First-principles data

Q: What does HSE06 give for V_O with added S near the a-SiO2/a-InGaZnO4 interface (model 2) (1.3 Å into the amorphous InGaZnO4 from interface 2) (remark: one site in one model; its depth differs with its charge)?
A: The total spin magnetisation in charge state +4 is 0.00 μ_B, the nearest-neighbor distance of the S atom, to O, charge state +4 is 1.588 Å and the net atomic charge on the S atom from IAO population analysis, charge state +4 is 0.88 e.

Task: estimate the HSE06 result for a near-interface carbon interstitial in SiO2/4H-SiC(11-20) (0.9 Å into the amorphous SiO2 from interface 1, bonded to 1 C + 2 Si at charge +2, bonded to 1 C + 2 Si at charge -2) (remark: one site in one model; its depth differs with its charge).
Answer: total spin magnetisation in charge state +2 0.00 μ_B, minimum bond length at the C atom (C–C bond), charge state +2 1.232 Å and net atomic charge on the C atom from IAO population analysis, charge state +2 -0.19 e

Q: What does HSE06 give for a vacancy of Mo in free-standing monolayer MoS2 (2H) under 2% biaxial compression (remark: the spin is unsure; such sites, shapes and spins missed their lab check)?
A: The total spin moment, charge state +1 is 1 μ_B.

Q: What does HSE06 give for near-interface C_O plus F in an a-Al2O3/a-InGaZnO4 stack (2.8 Å into the amorphous InGaZnO4 from interface 1) (remark: one site in one model)?
A: The total spin magnetisation in charge state +4 is 1 μ_B and the largest atomic Hirshfeld spin population, on C, charge state +4 is 0.33 μ_B.

Task: estimate the HSE06 result for O-vacancy defect near the interface between SiO2 and Si(110) (5.5 Å into the amorphous SiO2 from interface 2, at a site bonded to 2 Si) (remark: one site in one model).
Answer: total spin magnetisation in charge state +2 0.00 μ_B and d(Si–Si), shortest across the vacancy in the +2 charge state 5.02 Å

Task: estimate the HSE06 result for C adatom on free-standing monolayer 2H-WS2 (remark: the same atoms are lower as another defect; such sites, shapes and spins missed their lab check).
Answer: total spin moment, charge state +2 0.0 μ_B, d_NN(C–S), q = +2 1.81 Å, out-of-plane height of C above the monolayer's outer atomic plane in the +2 charge state 0.31 Å, Bader charge of C for the defect in charge state +2 -0.58 e, total spin moment, charge state +1 1 μ_B and d_NN(C–S), q = +1 1.61 Å

Q: What does HSE06 give for oxygen vacancy near the a-Al2O3/a-In3GaZn2O8 interface (0.4 Å into the amorphous Al2O3 from interface 1, at a site bonded to 3 Al) (remark: one site in one model)?
A: The total spin magnetisation in charge state +2 is 0.00 μ_B and the d(Al–Al), shortest across the vacancy in the +2 charge state is 3.41 Å.